{"compound": "tetragonal HfAgGe2(100)", "space_group": "P4/nmm, No. 129", "system": "7.7 Å film", "method": "rev-vdW-DF2", "E_vac − EF [eV]": 4.72}
{"compound": "rhombohedral Zr2TaMoC4(11-20)", "space_group": "R3m, No. 160", "system": "4.8 Å film", "method": "HISS", "E_vac − EF [eV]": 3.66}
{"compound": "trigonal Pd2Ag7(10-10)", "space_group": "P-31m, No. 162", "system": "12.8 Å film", "method": "GAM", "E_vac − EF [eV]": 4.25}
{"compound": "Hf4GeC2P", "space_group": "P-6m2", "system": "(11-20) surface, 8.3 Å film", "method": "DFT (r2SCAN)", "E_vac − EF [eV]": 3.60}
{"compound": "Y2IrSi", "space_group": "Amm2", "system": "(010) surface, 6.2 Å film", "method": "r²SCAN+D3(BJ)-ATM+SOC", "E_vac − EF [eV]": 3.65}
{"compound": "Ti3MoAl2", "space_group": "P-3m1", "system": "(10-10) surface, 15.4 Å film", "method": "hybrid DFT (HSE06)", "E_vac − EF [eV]": 4.02}
{"compound": "Ba2Ag2Sn", "system": "(010) film, about 13 Å thick (on the ordered crystal's own axes), with Zn for the outermost Ag", "method": "DFT (r2SCAN)", "E_vac − EF [eV]": 2.64}
{"compound": "monoclinic CuI2Br(110)", "space_group": "P21/m, No. 11", "system": "11.2 Å film", "method": "DFT (r2SCAN)", "remark": "doubtful: a missing or small moment may come from starting with too little spin, or none", "E_vac − EF [eV]": 6.26}
{"compound": "Fe10Si", "system": "(100)-cut slab, about 10 Å thick, with Ni for the outermost Fe", "method": "hybrid DFT (HSE06)", "E_vac − EF [eV]": 4.09}
{"compound": "hexagonal YNi2Ge(10-10)", "space_group": "P63/mmc, No. 194", "system": "3.5 Å film", "method": "DFT-LDA", "E_vac − EF [eV]": 3.48}
{"compound": "tetragonal Y2ScAu2(100)", "space_group": "P4/mbm, No. 127", "system": "11.9 Å film", "method": "DFT (r2SCAN)", "E_vac − EF [eV]": 3.30}
{"compound": "monoclinic Ag8In3(110)", "space_group": "C2/m, No. 12", "system": "11.2 Å film", "method": "BEEF-vdW", "E_vac − EF [eV]": 4.25}